Simulation summary

Q: What does PBE give for the neutral oxygen vacancy (V_O) in cuprite (red copper oxide) (48-atom cell, O-rich) (remark: doubtful)?
A: The defect formation energy is 2.18 eV.

Q: What does revPBE give for Al1 In1 Sb2(112̄0) surface (#156) (6.7 Å film)?
A: The electron affinity is 4.12 eV.

Task: estimate the r2SCAN result for B2 La1 (#69).
Answer: density of states within about 0.4 eV of the Fermi level 0.550 states/eV per atom

Task: estimate the PBEsol result for Cl2 Cs2 I4 Sn1 (#139).
Answer: mean electron mass 0.29 m_e